Within PBEsol, Mg2Co2Ge (P4/mbm) is found to have an elastic constant C13 of 52.16 GPa, an elastic constant C33 of 166.4 GPa, an elastic constant C44 of 53.23 GPa, a largest spin moment on one atom of 0.116 μB, a Poisson's ratio (Hill average) of 0.291 and a longitudinal speed of sound in a polycrystal of 5.817 km/s. Within PET-MAD-S 1.6 (machine-learned potential), SrPtZnAs2 (I-4m2) is found to have a lowest optical phonon at the zone centre (negative if imaginary) of 31.50 cm⁻¹. Cu2Ge3 (P63/mmc) was studied in PET-OMAD-S (machine-learned potential), where its shear modulus (Hill average) equals 30.58 GPa, its Young's modulus (Hill average) equals 83.23 GPa, its elastic constant C11 equals 140.2 GPa, its elastic constant C12 equals 89.86 GPa, its elastic constant C13 equals 62.89 GPa and its elastic constant C33 equals 186.0 GPa. BaLaSe2F (P4/nmm) was studied in MN15, where its calculated smallest direct gap equals 2.291 eV. K2NiBr4 (I4/mmm) was studied in PBEsol, where its density of states within about 0.2 eV of the Fermi level equals 0.269 states/eV per atom, its spin polarisation near the Fermi level equals 17.29 % and its largest spin moment on one atom equals 0.372 μB. Within optB88-vdW, t-lanthanum vanadate (+2% uniaxial deformation along [100]) is found to have a calculated smallest direct gap of 3.055 eV. vacancy-ordered double perovskite Rb2TeBr6 (Fm-3m) was studied in r2SCAN, where its calculated smallest direct gap equals 2.416 eV. Within PET-MAD-S 1.6 (machine-learned potential), CuGaSTe (Cc) is found to have a lowest optical phonon at the zone centre (negative if imaginary) of 66.37 cm⁻¹. Ti3Rh6SnGe2 (Immm) was studied in r2SCAN, where its volume equals 14.6 Å³ per atom. Within MACE-MPA-0 (machine-learned potential), Ti2AlSi2 (Immm) is found to have a volume of 14.8 Å³ per atom. CaNi4In2Sn (R-3m) was studied in HSE06, where its energy of formation equals -0.18 eV per atom. Within HSE06, Ni7Au2 (P-62m) (remark: doubtful) is found to have a volume of 13.4 Å³ per atom. Within r2SCAN, Ga6PAs5 (C2) (+1% uniaxial deformation along [100]) is found to have a calculated smallest direct gap of 1.111 eV. Ni2AuZn (I4/mmm) was studied in PET-OMat-S (machine-learned potential), where its volume equals 13.2 Å³ per atom. Within rVV10, Ti4Se6TeS (P1) is found to have an energy of formation of -1.07 eV per atom. Within PBEsol, La2FeAlO6 (C2/m) ((001) biaxial strain, ε = +1%) (remark: doubtful) is found to have a mean electron mass of 2.01 electron masses. Within PBEsol+D3(BJ), In5P2As2Sb (C2) is found to have an energy of formation of -0.11 eV per atom. HgZn4S2Se3 (R3m) ((10-10) biaxial strain, ε = -1.6%) was studied in SevenNet-l3i5 (machine-learned potential), where its volume equals 23.2 Å³ per atom. Within RPA@r2SCAN, Ba2PdO2F2 (I4/mmm) is found to have an energy of formation of -2.73 eV per atom. Within PBEsol, Fe8GaGe2 (Immm) (remark: doubtful: it relaxed to a cell whose proportions differ from the given one's by over 8%) is found to have an energy of formation of -0.04 eV per atom. Rb2CaMgSb2 (P-4m2) was studied in vdW-DF3-opt2, where its energy of formation equals -0.74 eV per atom. Within MACE-MPA-0 (machine-learned potential), CdZnO2 (P3m1) (+1% uniaxial deformation along [1-100]) is found to have a volume of 14.6 Å³ per atom. Nb2InO6 (C2/m) was studied in SevenNet-0 (machine-learned potential), where its bulk modulus equals 53 GPa. La2AgAuO4 (P-1) (+1% uniaxial strain along [010]) was studied in HSE06, where its longest distance from O to its first shell of neighbours equals 2.436 Å and its mean transverse strain equals -0.304 %. SrSn3Ti4O12 (Amm2) (at 4 GPa) was studied in r2SCAN, where its hole mass (harmonic mean over directions) equals 0.641 m_e. Within HSE06, CdH12TeO9 (R3) (under an applied pressure of 3 GPa) is found to have a change in volume of -8.425 %. Fe4Ir2GaGe (P-4m2) was studied in PET-OMat-S (machine-learned potential), where its shear modulus (Hill average) equals 57.78 GPa, its Young's modulus (Hill average) equals 155.9 GPa, its elastic constant C11 equals 278.7 GPa, its elastic constant C12 equals 84.43 GPa, its elastic constant C13 equals 154.3 GPa and its elastic constant C33 equals 209.7 GPa. Within r2SCAN+D3(BJ), W3S2Se2Te2 (P3m1) (P3m1 order with 8% unlike pairs) is found to have a lattice constant a of 3.328 Å, a lattice constant c of 20.33 Å, a density of 8.760 g/cm³ and a mean distance to the nearest neighbour of 2.524 Å. Zr2CrWTa4C8 (P-1) was studied in OFR2, where its net moment equals 0.12 μB per atom. Within SevenNet-l3i5 (machine-learned potential), FePt6Zn (P4/mmm) is found to have a volume of 14.9 Å³ per atom. Within MACE-MPA-0 (machine-learned potential), V2Mn (I4/mmm) is found to have a lowest optical phonon at the zone centre (negative if imaginary) of 213.6 cm⁻¹. zirconium titanate (Pmmm) (-2.4% uniaxial deformation along [010]) was studied in PBEsol, where its hole mass (harmonic mean over directions) equals 2.053 m_e, its energy relative to the unstrained cell equals 8.692 meV/atom and its uniaxial stress, positive in tension equals -9.806 GPa.